| crystal | space group | method | remark | formation energy [eV/atom] |
|---|---|---|---|---|
| orthorhombic Ni2TiHfSi2 | Amm2, #38 | SCAN | doubtful: it includes the strain energy of another functional's geometry | -0.32 |